Crystal	Theory	Result
TaW (B2) system at a degree of W richness of 0	GGA-PBE	average surface energy 2.49 J/m2; spread of work function values 444 meV; averaged surface stress 1.59 N/m
TiRe (B2) at Re richness 0.2	GGA-PBE	average surface energy 1.64 J/m2; averaged surface stress 0.0501 N/m
TaC (B1) system at a degree of C richness of 1	our DFT code (PBE, five facets)	average surface energy 1.59 J/m2; averaged surface stress 4.43 N/m
AgMg (B2) system at a degree of Mg richness of 0.5	Quantum ESPRESSO (PBE, unrelaxed)	average surface energy 0.833 J/m2; percentage of {100} facets 18.8 %; proportion of the predominant facets 80.7 %
TiN (B1) at N richness 0.8	our DFT code (PBE, five facets)	average surface energy 1.24 J/m2; percentage of {100} facets 100 %; spread of work function values 86 meV; averaged surface stress 4.32 N/m